Relaxed structures from a DFT study of these cases:
- a 2-atom Pt cluster on monolayer 1T-PtSe2
- a single Pt adatom on monolayer 1T-PtSe2
- a 3-atom Pt cluster on monolayer 1T-PtSe2
- a 4-atom Pt cluster on monolayer 1T-PtSe2
- a 5-atom Pt cluster on monolayer 1T-PtSe2
- a 6-atom Pt cluster on monolayer 1T-PtSe2

They can include metastable forms and reference structures, such as a clean host or a free molecule. Learned potentials proposed many of the starting structures, and made any amorphous part.

A slab (Pt17Se32), relaxed in r2SCAN+rVV10:
49
Lattice="14.7368 0 0 7.3684 12.7624 0 0 0 21.2" pbc="T T F"
Se 3.672 2.117 1.996
Se 7.356 2.141 2.032
Se 11.064 2.118 1.989
Se 14.746 2.121 1.975
Se 5.497 5.288 1.983
Se 9.238 5.302 1.971
Se 12.908 5.312 1.989
Se 16.57 5.319 1.992
Se 7.378 8.55 1.982
Se 11.036 8.513 2.031
Se 14.726 8.513 2.009
Se 18.417 8.511 1.995
Se 9.213 11.715 1.997
Se 12.893 11.7 2.021
Se 16.571 11.706 2.009
Se 20.257 11.706 1.992
Pt 7.369 6.381 3.249
Pt 3.676 0.005 3.331
Pt 7.365 0.005 3.345
Pt 11.052 0 3.328
Pt 14.734 0.004 3.317
Pt 9.237 3.186 3.323
Pt 12.906 3.183 3.31
Pt 16.575 3.19 3.315
Pt 11.069 6.361 3.323
Pt 14.737 6.381 3.326
Pt 18.415 6.381 3.316
Pt 12.889 9.573 3.346
Pt 16.575 9.574 3.327
Pt 20.261 9.577 3.317
Pt 5.502 3.189 3.359
Pt 9.2 9.594 3.358
Se 12.899 1.065 4.645
Se 14.739 4.249 4.643
Se 5.544 7.434 4.615
Se 16.579 7.447 4.65
Se 18.419 10.633 4.65
Se 1.832 1.07 4.651
Se 5.515 1.061 4.674
Se 9.217 1.066 4.662
Se 11.065 4.247 4.651
Se 3.662 4.262 4.657
Se 7.437 4.282 4.662
Se 9.22 7.372 4.662
Se 12.895 7.437 4.662
Se 7.351 10.65 4.657
Se 11.048 10.646 4.675
Se 14.737 10.635 4.663
Pt 8.326 5.83 6.193

A slab (Pt17Se32), relaxed in r2SCAN+rVV10:
49
Lattice="14.7368 0 0 7.3684 12.7624 0 0 0 21.2" pbc="T T F"
Se 14.737 2.196 1.939
Se 9.27 11.664 1.94
Se 20.203 11.664 1.94
Se 3.674 2.121 2.025
Se 7.369 2.128 2.022
Se 11.063 2.121 2.025
Se 5.528 5.317 2.022
Se 9.208 5.317 2.022
Se 12.889 5.334 2
Se 16.584 5.336 2
Se 7.368 8.521 2.025
Se 11.064 8.495 2.001
Se 14.737 8.509 1.989
Se 18.409 8.495 1.999
Se 12.912 11.695 2
Se 16.561 11.696 2
Pt 0.001 0 3.132
Pt 5.522 3.188 3.345
Pt 9.215 3.188 3.346
Pt 12.907 3.208 3.331
Pt 16.567 3.208 3.331
Pt 7.368 6.386 3.346
Pt 11.055 6.383 3.339
Pt 14.737 6.39 3.322
Pt 18.418 6.383 3.338
Pt 9.232 9.574 3.331
Pt 12.902 9.568 3.322
Pt 16.572 9.568 3.322
Pt 20.242 9.574 3.331
Pt 11.061 12.743 3.331
Pt 18.413 12.743 3.331
Pt 14.736 12.759 3.338
Se 1.801 1.04 4.641
Se 12.937 1.04 4.641
Se 7.369 10.681 4.642
Se 5.523 1.058 4.668
Se 9.215 1.057 4.668
Se 3.677 4.254 4.668
Se 7.369 4.254 4.667
Se 11.06 4.253 4.669
Se 14.738 4.268 4.658
Se 12.899 7.447 4.657
Se 16.573 7.448 4.656
Se 5.522 7.451 4.668
Se 9.213 7.451 4.669
Se 11.065 10.629 4.658
Se 14.737 10.628 4.657
Se 18.409 10.628 4.657
Pt 7.372 12.757 5.962

A slab (Pt17Se32), relaxed in r2SCAN+rVV10:
49
Lattice="14.7368 0 0 7.3684 12.7624 0 0 0 21.2" pbc="T T F"
Se 16.596 5.387 1.847
Se 14.745 8.552 1.885
Se 18.419 8.568 1.869
Se 7.344 2.149 2.019
Se 11.076 2.147 2.032
Se 5.534 5.299 1.96
Se 9.219 5.312 1.985
Se 12.902 5.292 1.984
Se 7.388 8.513 1.964
Se 11.047 8.508 1.97
Se 12.87 11.763 1.995
Se 16.573 11.768 1.957
Se 20.279 11.759 1.989
Se 14.78 2.096 2.141
Se 9.22 11.704 2.094
Se 3.596 2.108 2.154
Pt 14.759 6.437 3.232
Pt 18.427 6.434 3.213
Pt 16.582 9.613 3.227
Pt 7.361 0.027 3.328
Pt 11.055 0.02 3.327
Pt 9.206 3.201 3.329
Pt 16.551 3.386 3.32
Pt 7.368 6.38 3.288
Pt 11.065 6.378 3.3
Pt 9.217 9.542 3.339
Pt 12.909 9.579 3.259
Pt 20.257 9.576 3.254
Pt 5.501 3.205 3.357
Pt 12.895 3.189 3.38
Pt 7.376 12.703 3.452
Pt 11.055 12.733 3.455
Se 16.595 7.495 4.54
Se 7.362 4.276 4.641
Se 3.675 4.37 4.631
Se 9.213 7.411 4.634
Se 5.508 7.458 4.574
Se 12.93 7.462 4.582
Se 14.748 10.634 4.597
Se 18.414 10.627 4.589
Se 5.542 1.083 4.71
Se 9.207 1.073 4.658
Se 12.888 1.061 4.714
Se 11.038 4.276 4.66
Se 14.696 4.345 4.697
Se 7.32 10.525 4.668
Se 11.108 10.539 4.672
Se 1.843 0.334 5.157
Pt 16.06 2.484 5.66

A slab (Pt17Se32), relaxed in PBEsol:
49
Lattice="14.8016 0 0 7.4008 12.8186 0 0 0 21.2933" pbc="T T F"
Se 14.802 2.216 1.976
Se 12.946 5.358 2.045
Se 16.658 5.358 2.045
Se 11.113 8.532 2.046
Se 14.802 8.546 2.031
Se 18.49 8.532 2.046
Se 9.32 11.71 1.976
Se 12.969 11.747 2.046
Se 16.634 11.747 2.046
Se 20.283 11.71 1.976
Se 3.689 2.13 2.075
Se 7.401 2.138 2.07
Se 11.113 2.13 2.075
Se 5.552 5.34 2.07
Se 9.249 5.34 2.07
Se 7.401 8.559 2.075
Pt 0 0 3.114
Pt 12.965 3.222 3.349
Pt 16.638 3.223 3.348
Pt 14.802 6.418 3.335
Pt 9.274 9.617 3.349
Pt 12.959 9.61 3.336
Pt 16.644 9.61 3.336
Pt 20.33 9.617 3.349
Pt 11.11 12.798 3.349
Pt 18.494 12.798 3.349
Pt 5.546 3.202 3.364
Pt 9.255 3.202 3.364
Pt 7.401 6.414 3.364
Pt 11.104 6.411 3.356
Pt 18.5 6.411 3.356
Pt 14.802 12.816 3.356
Se 1.795 1.036 4.615
Se 13.007 1.036 4.615
Se 14.802 4.289 4.644
Se 12.959 7.481 4.642
Se 16.645 7.481 4.642
Se 7.401 10.745 4.616
Se 11.115 10.674 4.644
Se 14.802 10.674 4.642
Se 18.488 10.674 4.645
Se 5.546 1.061 4.656
Se 9.255 1.061 4.656
Se 3.692 4.273 4.655
Se 7.401 4.273 4.655
Se 11.11 4.273 4.655
Se 5.547 7.484 4.656
Se 9.255 7.484 4.656
Pt 7.403 12.815 5.928

A slab (Pt17Se32), relaxed in rev-vdW-DF2:
49
Lattice="14.8747 0 0 7.4374 12.8819 0 0 0 21.3984" pbc="T T F"
Se 14.875 2.217 1.969
Se 13.009 5.384 2.03
Se 16.739 5.386 2.029
Se 11.168 8.575 2.03
Se 14.875 8.588 2.019
Se 18.581 8.574 2.029
Se 9.357 11.773 1.969
Se 13.033 11.804 2.03
Se 16.716 11.805 2.029
Se 20.392 11.773 1.969
Se 3.708 2.141 2.055
Se 7.438 2.148 2.052
Se 11.167 2.14 2.055
Se 5.579 5.367 2.052
Se 9.295 5.366 2.052
Se 7.437 8.6 2.055
Pt 0.001 0.001 3.161
Pt 5.574 3.218 3.377
Pt 9.301 3.218 3.377
Pt 13.028 3.238 3.362
Pt 16.722 3.238 3.362
Pt 7.437 6.446 3.377
Pt 11.158 6.442 3.37
Pt 14.875 6.449 3.353
Pt 18.591 6.442 3.369
Pt 9.318 9.664 3.362
Pt 13.023 9.657 3.353
Pt 16.727 9.658 3.353
Pt 20.431 9.664 3.362
Pt 11.165 12.863 3.362
Pt 14.874 12.879 3.37
Pt 18.585 12.862 3.362
Se 1.818 1.05 4.673
Se 13.058 1.049 4.673
Se 5.574 1.067 4.701
Se 9.301 1.067 4.701
Se 3.711 4.294 4.7
Se 7.438 4.294 4.7
Se 11.164 4.293 4.701
Se 14.876 4.308 4.69
Se 5.574 7.521 4.701
Se 9.3 7.521 4.702
Se 13.02 7.517 4.689
Se 16.728 7.518 4.689
Se 11.169 10.729 4.691
Se 14.875 10.728 4.689
Se 18.581 10.728 4.69
Se 7.438 10.781 4.674
Pt 7.441 12.876 6.007

A slab (Pt18Se32), relaxed in r2SCAN+rVV10:
50
Lattice="14.7368 0 0 7.3684 12.7624 0 0 0 21.2" pbc="T T F"
Se 12.829 5.349 1.828
Se 3.755 2.098 1.928
Se 14.747 2.07 1.9
Se 16.638 5.335 1.897
Se 10.949 2.018 1.984
Se 7.374 2.096 2
Se 5.519 5.332 2.026
Se 9.165 5.314 1.986
Se 11.041 8.538 1.978
Se 14.788 8.653 1.976
Se 9.188 11.704 2.015
Se 12.934 11.701 1.996
Se 7.331 8.522 2.055
Se 18.398 8.522 2.137
Se 16.628 11.667 2.144
Se 20.239 11.715 2.138
Pt 12.862 3.194 3.148
Pt 14.717 6.403 3.142
Pt 1.891 3.162 3.194
Pt 3.703 -0.001 3.291
Pt 5.537 3.179 3.314
Pt 9.193 3.183 3.321
Pt 11.036 6.387 3.264
Pt 9.206 9.582 3.336
Pt 12.896 9.586 3.314
Pt 0.022 0.025 3.374
Pt 3.674 6.351 3.372
Pt 7.355 6.383 3.359
Pt 20.257 9.578 3.435
Pt 14.749 12.756 3.368
Pt 11.042 0.009 3.476
Pt 16.57 9.575 3.477
Se 14.768 4.24 4.341
Se 1.882 1.11 4.621
Se 5.522 1.059 4.64
Se 3.656 4.201 4.624
Se 11.085 4.249 4.56
Se 9.228 7.444 4.646
Se 12.916 7.413 4.556
Se 11.054 10.644 4.645
Se 9.184 1.101 4.729
Se 13.008 1.236 4.729
Se 7.366 4.25 4.663
Se 16.481 7.258 4.722
Se 5.515 7.421 4.722
Se 14.689 10.636 4.725
Se 7.398 10.655 4.715
Se 18.436 10.63 4.818
Pt 14.111 3.046 6.195
Pt 15.476 5.395 6.199

A slab (Pt18Se32), relaxed in r2SCAN+rVV10:
50
Lattice="14.7368 0 0 7.3684 12.7624 0 0 0 21.2" pbc="T T F"
Se 3.639 2.124 1.9
Se 5.551 5.408 1.938
Se 7.424 2.094 1.972
Se 11.069 2.122 2.031
Se 14.716 2.098 2.029
Se 12.88 5.308 2.029
Se 16.565 5.324 1.971
Se 7.372 8.493 2.034
Se 11.045 8.501 2.031
Se 14.735 8.508 2.003
Se 18.42 8.557 1.965
Se 9.113 11.651 1.98
Se 12.934 11.692 1.992
Se 16.606 11.695 2.005
Se 20.262 11.696 2.012
Se 9.194 5.311 2.061
Pt 5.518 3.22 3.162
Pt 11.038 12.753 3.239
Pt 16.581 3.201 3.296
Pt 14.736 6.38 3.326
Pt 18.417 6.405 3.275
Pt 12.898 9.572 3.336
Pt 16.582 9.574 3.325
Pt 20.261 9.573 3.331
Pt 14.783 12.746 3.348
Pt 18.435 12.752 3.344
Pt 9.222 3.164 3.359
Pt 12.897 3.186 3.364
Pt 7.355 6.395 3.379
Pt 11.047 6.377 3.366
Pt 9.2 9.565 3.354
Pt 22.088 12.746 3.376
Se 5.504 1.161 4.54
Se 3.712 4.261 4.559
Se 16.586 7.442 4.634
Se 11.052 10.67 4.631
Se 9.225 1.049 4.688
Se 1.918 1.104 4.672
Se 12.89 1.06 4.698
Se 7.325 4.169 4.67
Se 11.051 4.248 4.693
Se 14.758 4.258 4.66
Se 9.213 7.443 4.706
Se 12.903 7.447 4.667
Se 5.491 7.451 4.655
Se 7.359 10.62 4.689
Se 14.743 10.624 4.671
Se 18.423 10.625 4.663
Pt 3.853 1.337 6.182
Pt 6.067 2.778 6.219

A slab (Pt18Se32), relaxed in r2SCAN+rVV10:
50
Lattice="14.7368 0 0 7.3684 12.7624 0 0 0 21.2" pbc="T T F"
Se 14.758 2.167 1.901
Se 9.277 11.631 1.937
Se 3.694 2.136 1.975
Se 7.367 2.129 2.003
Se 11.027 2.097 1.99
Se 5.525 5.334 2.03
Se 9.208 5.328 2.031
Se 12.901 5.427 1.979
Se 16.564 5.35 2.03
Se 11.038 8.511 2.034
Se 14.735 8.515 2.008
Se 18.412 8.497 2.033
Se 12.936 11.676 1.965
Se 16.563 11.679 2.004
Se 20.206 11.665 1.972
Se 7.369 8.525 2.061
Pt 12.893 3.209 3.236
Pt 7.398 12.754 3.16
Pt 1.849 3.183 3.3
Pt 5.525 3.191 3.328
Pt 9.209 3.187 3.335
Pt 12.897 9.573 3.33
Pt 16.564 9.566 3.343
Pt 18.384 12.731 3.347
Pt 11.075 12.753 3.276
Pt 14.737 12.759 3.324
Pt 7.367 6.387 3.366
Pt 11.051 6.394 3.355
Pt 14.731 6.406 3.373
Pt 18.415 6.382 3.365
Pt 9.231 9.575 3.378
Pt 20.235 9.575 3.363
Se 12.987 1.038 4.537
Se 1.832 1.031 4.562
Se 5.521 1.058 4.634
Se 11.083 4.236 4.63
Se 9.197 1.063 4.67
Se 3.677 4.235 4.663
Se 7.367 4.246 4.667
Se 14.733 4.173 4.672
Se 5.522 7.448 4.696
Se 9.207 7.443 4.707
Se 12.887 7.461 4.687
Se 16.577 7.451 4.697
Se 14.728 10.639 4.662
Se 18.401 10.631 4.689
Se 7.323 10.711 4.671
Se 11.076 10.661 4.655
Pt 13.94 2.394 6.182
Pt 21.526 12.526 6.201

A slab (Pt18Se32, net moment 2 μB), relaxed in r2SCAN+rVV10:
50
Lattice="14.7368 0 0 7.3684 12.7624 0 0 0 21.2" pbc="T T F"
Se 3.684 2.145 2.017
Se 7.374 2.119 1.981
Se 11.051 2.127 1.97
Se 14.732 2.122 1.98
Se 5.531 5.314 2.002
Se 9.219 5.315 1.98
Se 12.889 5.318 1.982
Se 16.574 5.315 2.002
Se 7.353 8.499 2.015
Se 11.053 8.512 2.003
Se 14.752 8.499 2.018
Se 18.42 8.514 2.003
Se 9.214 11.697 2.002
Se 12.89 11.696 2.004
Se 16.574 11.707 1.982
Se 20.264 11.709 1.979
Pt 3.684 0.004 3.331
Pt 7.369 0 3.319
Pt 11.052 0.002 3.305
Pt 14.735 0.002 3.315
Pt 5.543 3.196 3.331
Pt 9.211 3.19 3.305
Pt 12.892 3.189 3.303
Pt 16.562 3.197 3.332
Pt 3.685 6.381 3.295
Pt 7.373 6.364 3.329
Pt 11.053 6.379 3.316
Pt 14.734 6.364 3.333
Pt 9.207 9.57 3.33
Pt 12.898 9.569 3.332
Pt 16.592 9.584 3.331
Pt 20.251 9.585 3.328
Se 1.833 1.067 4.649
Se 9.217 1.067 4.634
Se 12.889 1.067 4.632
Se 11.053 4.247 4.633
Se 9.213 7.436 4.648
Se 7.362 10.643 4.648
Se 5.535 1.065 4.651
Se 3.683 4.213 4.721
Se 7.387 4.244 4.655
Se 14.716 4.242 4.657
Se 12.893 7.436 4.651
Se 5.561 7.465 4.717
Se 16.549 7.461 4.718
Se 11.052 10.636 4.651
Se 14.743 10.642 4.652
Se 18.422 10.657 4.655
Pt 3.686 6.364 6.088
Pt 3.66 6.289 8.435

A slab (Pt18Se32), relaxed in r2SCAN+rVV10:
50
Lattice="14.7368 0 0 7.3684 12.7624 0 0 0 21.2" pbc="T T F"
Se 5.527 5.381 1.827
Se 7.356 8.595 1.864
Se 18.434 8.595 1.863
Se 11.045 2.134 2.018
Se 14.748 2.136 2.021
Se 9.211 5.281 1.981
Se 12.894 5.308 1.985
Se 16.577 5.28 1.98
Se 11.062 8.506 1.966
Se 14.727 8.506 1.966
Se 9.223 11.755 1.992
Se 16.566 11.755 1.992
Se 20.263 11.779 1.963
Se 12.895 11.699 2.097
Se 3.733 2.085 2.16
Se 7.32 2.085 2.159
Pt 7.366 6.45 3.204
Pt 18.423 6.45 3.202
Pt 20.263 9.624 3.244
Pt 11.049 0.023 3.331
Pt 14.74 0.023 3.331
Pt 12.895 3.192 3.325
Pt 5.527 3.366 3.309
Pt 11.047 6.374 3.296
Pt 14.742 6.374 3.296
Pt 12.895 9.537 3.338
Pt 9.2 9.58 3.257
Pt 16.589 9.58 3.257
Pt 1.844 3.185 3.39
Pt 9.208 3.185 3.389
Pt 11.053 12.709 3.457
Pt 14.737 12.709 3.457
Se 5.525 7.458 4.548
Se 3.743 4.431 4.638
Se 7.31 4.428 4.642
Se 12.895 7.408 4.633
Se 9.183 7.461 4.573
Se 16.607 7.461 4.572
Se 7.366 10.634 4.603
Se 18.423 10.634 4.603
Se 1.832 1.063 4.724
Se 9.22 1.063 4.722
Se 12.895 1.072 4.667
Se 11.064 4.27 4.656
Se 14.725 4.271 4.657
Se 11.004 10.524 4.674
Se 14.786 10.523 4.674
Se 5.526 0.353 5.128
Pt 5.521 2.549 5.756
Pt 5.51 5.11 6.201

A slab (Pt18Se32), relaxed in PBEsol:
50
Lattice="14.8016 0 0 7.4008 12.8186 0 0 0 21.2933" pbc="T T F"
Se 3.637 2.13 1.936
Se 7.48 2.092 1.996
Se 5.57 5.451 1.961
Se 18.502 8.597 1.994
Se 9.163 11.721 2.04
Se 12.991 11.732 2.028
Se 16.688 11.733 2.024
Se 20.332 11.749 2.028
Se 11.1 2.147 2.096
Se 14.773 2.103 2.09
Se 9.236 5.325 2.113
Se 12.941 5.33 2.093
Se 16.656 5.337 2.052
Se 7.41 8.544 2.062
Se 11.094 8.535 2.084
Se 14.797 8.534 2.055
Pt 5.546 3.232 3.101
Pt 11.082 12.805 3.248
Pt 1.856 3.208 3.341
Pt 18.514 6.45 3.301
Pt 16.659 9.612 3.33
Pt 20.35 9.624 3.328
Pt 14.851 12.793 3.345
Pt 18.51 12.808 3.347
Pt 9.248 3.176 3.397
Pt 12.949 3.198 3.396
Pt 7.382 6.431 3.377
Pt 11.094 6.404 3.391
Pt 14.807 6.404 3.358
Pt 9.239 9.611 3.37
Pt 12.956 9.611 3.357
Pt 22.166 12.796 3.383
Se 5.531 1.135 4.504
Se 3.784 4.279 4.568
Se 5.529 7.504 4.635
Se 16.668 7.481 4.629
Se 11.1 10.717 4.625
Se 14.817 10.668 4.648
Se 18.504 10.674 4.635
Se 9.262 1.038 4.67
Se 1.914 1.1 4.673
Se 12.935 1.054 4.687
Se 7.333 4.253 4.663
Se 11.094 4.268 4.696
Se 14.821 4.27 4.666
Se 9.246 7.48 4.687
Se 12.96 7.479 4.661
Se 7.382 10.667 4.666
Pt 5.565 3.127 5.956
Pt 3.824 1.134 6.142

A slab (Pt18Se32), relaxed in rev-vdW-DF2:
50
Lattice="14.8747 0 0 7.4374 12.8819 0 0 0 21.3984" pbc="T T F"
Se 3.67 2.143 1.925
Se 7.498 2.109 2
Se 16.723 5.374 2.006
Se 5.602 5.46 1.964
Se 14.873 8.587 2.037
Se 18.592 8.636 1.994
Se 9.199 11.765 2.011
Se 13.057 11.802 2.025
Se 16.765 11.8 2.032
Se 20.446 11.803 2.035
Se 11.173 2.142 2.063
Se 14.849 2.117 2.058
Se 9.281 5.36 2.091
Se 13.002 5.359 2.062
Se 7.441 8.579 2.058
Se 11.149 8.581 2.063
Pt 5.571 3.249 3.18
Pt 16.736 3.23 3.328
Pt 18.592 6.464 3.31
Pt 11.138 12.872 3.268
Pt 9.309 3.192 3.392
Pt 13.017 3.216 3.398
Pt 11.151 6.437 3.399
Pt 14.875 6.439 3.361
Pt 7.423 6.459 3.406
Pt 9.285 9.656 3.384
Pt 13.019 9.662 3.371
Pt 16.738 9.663 3.358
Pt 20.449 9.664 3.36
Pt 14.925 12.864 3.381
Pt 18.607 12.871 3.374
Pt 22.289 12.865 3.405
Se 5.545 1.172 4.575
Se 3.757 4.288 4.594
Se 1.94 1.116 4.7
Se 9.313 1.058 4.722
Se 13.01 1.069 4.731
Se 7.389 4.218 4.692
Se 11.153 4.289 4.73
Se 14.896 4.296 4.696
Se 5.545 7.524 4.687
Se 9.297 7.515 4.738
Se 13.023 7.516 4.702
Se 16.744 7.511 4.669
Se 7.426 10.721 4.72
Se 14.883 10.723 4.707
Se 18.596 10.724 4.697
Se 11.154 10.771 4.664
Pt 3.865 1.369 6.241
Pt 6.043 2.888 6.242

A slab (Pt18Se32, net moment 2 μB), relaxed in PBEsol:
50
Lattice="14.8016 0 0 7.4008 12.8186 0 0 0 21.2933" pbc="T T F"
Se 7.403 2.129 2.028
Se 11.102 2.136 2.002
Se 14.8 2.128 2.028
Se 5.567 5.33 2.035
Se 9.259 5.344 2.028
Se 12.943 5.343 2.027
Se 16.635 5.33 2.035
Se 18.502 8.564 2.034
Se 16.646 11.758 2.027
Se 20.359 11.756 2.028
Se 3.7 2.16 2.071
Se 7.382 8.535 2.069
Se 14.821 8.535 2.068
Se 11.101 8.552 2.053
Se 9.256 11.748 2.054
Se 12.946 11.748 2.053
Pt 7.403 0.001 3.334
Pt 11.101 0.004 3.312
Pt 14.8 0.001 3.335
Pt 9.255 3.203 3.312
Pt 12.948 3.203 3.312
Pt 3.7 6.408 3.279
Pt 7.403 6.389 3.349
Pt 11.101 6.408 3.334
Pt 14.799 6.389 3.348
Pt 12.956 9.612 3.35
Pt 16.668 9.626 3.347
Pt 20.336 9.625 3.348
Pt 3.701 0.006 3.351
Pt 5.57 3.213 3.35
Pt 16.633 3.213 3.35
Pt 9.247 9.612 3.35
Se 1.841 1.073 4.64
Se 5.56 1.073 4.64
Se 9.261 1.074 4.613
Se 12.942 1.074 4.614
Se 7.428 4.258 4.64
Se 11.101 4.263 4.614
Se 14.774 4.258 4.64
Se 9.251 7.468 4.639
Se 12.952 7.468 4.638
Se 7.392 10.687 4.639
Se 11.101 10.682 4.639
Se 14.811 10.687 4.638
Se 18.502 10.712 4.639
Se 3.701 4.254 4.702
Se 5.562 7.484 4.697
Se 16.639 7.485 4.696
Pt 3.699 6.397 6.056
Pt 3.666 6.345 8.4

A slab (Pt18Se32, net moment 2 μB), relaxed in rev-vdW-DF2:
50
Lattice="14.8747 0 0 7.4374 12.8819 0 0 0 21.3984" pbc="T T F"
Se 7.442 2.14 2.009
Se 11.156 2.147 1.99
Se 14.87 2.139 2.01
Se 5.587 5.362 2.03
Se 9.304 5.369 2.011
Se 13.007 5.368 2.01
Se 16.724 5.362 2.029
Se 11.156 8.594 2.035
Se 18.593 8.597 2.03
Se 9.302 11.806 2.035
Se 13.011 11.806 2.035
Se 16.731 11.816 2.009
Se 20.457 11.815 2.01
Se 3.719 2.169 2.051
Se 7.42 8.578 2.051
Se 14.893 8.578 2.05
Pt 7.44 0.002 3.346
Pt 11.156 0.004 3.329
Pt 14.872 0.001 3.347
Pt 9.3 3.219 3.33
Pt 13.012 3.219 3.33
Pt 3.718 6.44 3.317
Pt 11.156 6.439 3.347
Pt 3.719 0.005 3.364
Pt 5.597 3.228 3.364
Pt 16.715 3.228 3.364
Pt 7.439 6.423 3.365
Pt 14.872 6.422 3.363
Pt 9.293 9.66 3.364
Pt 13.02 9.659 3.364
Pt 16.749 9.673 3.363
Pt 20.438 9.672 3.364
Se 1.85 1.077 4.684
Se 5.588 1.077 4.684
Se 9.305 1.078 4.661
Se 13.008 1.078 4.662
Se 7.463 4.28 4.689
Se 11.156 4.285 4.662
Se 14.849 4.28 4.688
Se 9.298 7.505 4.684
Se 13.014 7.505 4.684
Se 7.429 10.741 4.684
Se 11.156 10.736 4.685
Se 14.883 10.741 4.683
Se 18.593 10.763 4.687
Se 3.719 4.256 4.759
Se 5.604 7.529 4.755
Se 16.707 7.53 4.754
Pt 3.716 6.425 6.127
Pt 3.686 6.359 8.491

A slab (Pt19Se32), relaxed in r2SCAN+rVV10:
51
Lattice="14.7368 0 0 7.3684 12.7624 0 0 0 21.2" pbc="T T F"
Se 7.37 2.07 1.872
Se 5.468 5.337 1.873
Se 9.258 5.353 1.868
Se 3.551 2.062 1.963
Se 11.176 2.05 1.963
Se 12.922 5.318 2.026
Se 18.409 8.529 2.018
Se 7.39 8.644 1.959
Se 9.184 11.654 2.05
Se 12.879 11.672 2.026
Se 14.778 2.127 2.053
Se 16.57 5.288 2.063
Se 11.034 8.529 2.063
Se 14.735 8.509 2.053
Se 16.608 11.714 2.063
Se 20.238 11.745 2.054
Pt 5.493 3.15 3.15
Pt 9.256 3.185 3.145
Pt 7.348 6.421 3.147
Pt 7.349 0.008 3.321
Pt 12.925 3.183 3.346
Pt 3.697 6.393 3.322
Pt 11.054 6.364 3.32
Pt 20.262 9.604 3.326
Pt 11.027 12.74 3.339
Pt 0.001 0.001 3.368
Pt 11.073 0.012 3.411
Pt 1.839 3.17 3.412
Pt 14.742 6.38 3.379
Pt 9.197 9.58 3.412
Pt 12.891 9.568 3.382
Pt 16.583 9.58 3.37
Se 7.37 4.258 4.35
Se 5.512 1.102 4.589
Se 11.019 4.224 4.589
Se 5.569 7.435 4.588
Se 1.849 1.036 4.708
Se 12.917 1.083 4.71
Se 9.113 1.176 4.68
Se 3.823 4.283 4.681
Se 14.737 4.264 4.724
Se 9.159 7.304 4.679
Se 12.878 7.428 4.694
Se 16.601 7.445 4.69
Se 7.342 10.64 4.705
Se 11.061 10.636 4.723
Se 18.42 10.627 4.716
Se 14.738 10.656 4.691
Pt 8.162 2.908 6.171
Pt 5.797 4.236 6.162
Pt 8.133 5.615 6.171

A slab (Pt19Se32), relaxed in r2SCAN+rVV10:
51
Lattice="14.7368 0 0 7.3684 12.7624 0 0 0 21.2" pbc="T T F"
Se 5.521 5.256 1.812
Se 7.425 8.549 1.852
Se 18.369 8.55 1.853
Se 20.265 11.822 1.928
Se 3.638 2.098 2.002
Se 7.411 2.103 1.995
Se 11.113 2.141 2.011
Se 14.691 2.122 2.031
Se 9.351 5.261 1.992
Se 16.435 5.253 2.002
Se 9.211 11.704 2.025
Se 12.891 11.668 2.047
Se 16.578 11.711 2.015
Se 12.887 5.352 2.141
Se 11.066 8.477 2.1
Se 14.722 8.476 2.098
Pt 7.384 6.363 3.131
Pt 18.397 6.365 3.135
Pt 20.267 9.623 3.148
Pt 5.526 3.176 3.245
Pt 11.059 0.024 3.332
Pt 14.728 0.011 3.346
Pt 9.192 9.573 3.333
Pt 16.599 9.58 3.324
Pt 9.239 3.167 3.359
Pt 12.9 3.198 3.397
Pt 16.554 3.169 3.371
Pt 12.895 9.562 3.418
Pt 11.046 12.755 3.358
Pt 14.742 12.757 3.35
Pt 11.054 6.369 3.459
Pt 14.732 6.37 3.459
Se 5.527 7.468 4.296
Se 3.812 4.34 4.617
Se 7.25 4.336 4.609
Se 7.31 10.581 4.618
Se 18.481 10.583 4.612
Se 1.842 1.049 4.698
Se 9.209 1.049 4.689
Se 5.528 1.091 4.651
Se 12.892 1.056 4.689
Se 11.041 4.223 4.746
Se 9.007 7.471 4.69
Se 16.773 7.488 4.689
Se 11.021 10.632 4.706
Se 14.771 10.637 4.699
Se 14.748 4.227 4.753
Se 12.895 7.46 4.798
Pt 5.529 5.576 6.018
Pt 6.877 7.865 6.206
Pt 18.886 7.855 6.192

A slab (Pt19Se32), relaxed in r2SCAN+rVV10:
51
Lattice="14.7368 0 0 7.3684 12.7624 0 0 0 21.2" pbc="T T F"
Se 3.585 2.098 1.963
Se 11.158 2.091 1.959
Se 14.734 2.119 1.999
Se 7.364 2.154 2.003
Se 5.52 5.327 2.038
Se 9.219 5.327 2.032
Se 12.904 5.306 2.029
Se 16.573 5.307 2.031
Se 7.371 8.502 1.994
Se 11.051 8.503 1.994
Se 14.737 8.497 1.998
Se 18.424 8.507 1.996
Se 9.196 11.685 1.965
Se 12.88 11.697 1.97
Se 16.592 11.7 1.975
Se 20.268 11.691 1.968
Pt 7.365 0 3.296
Pt 5.48 3.159 3.309
Pt 9.254 3.16 3.301
Pt 16.546 3.162 3.348
Pt 11.062 6.401 3.345
Pt 18.414 6.404 3.348
Pt 5.531 9.571 3.31
Pt 9.211 9.571 3.311
Pt 12.896 9.576 3.312
Pt 16.578 9.576 3.313
Pt 7.367 12.746 3.302
Pt 11.034 12.747 3.3
Pt 18.435 12.749 3.309
Pt 12.929 3.163 3.351
Pt 7.37 6.416 3.361
Pt 14.738 6.382 3.352
Se 5.504 1.05 4.62
Se 9.223 1.053 4.622
Se 7.372 4.285 4.612
Se 7.37 10.634 4.635
Se 11.053 10.634 4.636
Se 18.424 10.631 4.639
Se 14.737 10.65 4.625
Se 1.832 1.032 4.651
Se 12.903 1.034 4.657
Se 3.608 4.325 4.734
Se 11.126 4.322 4.723
Se 14.739 4.258 4.699
Se 5.515 7.459 4.681
Se 9.226 7.46 4.677
Se 12.905 7.47 4.665
Se 16.571 7.472 4.667
Pt 5.567 4.143 6.085
Pt 9.167 4.138 6.087
Pt 7.367 4.714 7.678
